DFT results

We ran LAK on a neutral Te-on-Sn antisite (next to 3 S and 3 Te) in Sn₂S₃Te (P3m1, no. 156) (24-atom host supercell) (remark: doubtful) and found that its average DOS within approximately ±0.4 eV of the Fermi level is 0.151 states/eV per atom. When alpha-SnS (Pnma) is calculated with rev-vdW-DF2, the theoretical E_gap is 0.82 eV. As measured, it has a band gap of 1.06 eV (single crystal, 300 K, indirect, XPS and IPES). We ran PW91 on Cd at the Tl position in BiTl₂SbTe₄ (P1̄, no. 2) (sublattice concentration 1/8) (remark: doubtful: it includes the strain energy of another functional's geometry) and found that its substitution energy is 0.83 eV. We ran LDA (VWN) on ZrHf₂ScN (Cmcm, no. 63) (remark: doubtful: the average over energy may be far from the value at the Fermi level itself, and can even change the other way) and found that its average DOS within approximately ±0.4 eV of the Fermi level is 0.685 states/eV per atom.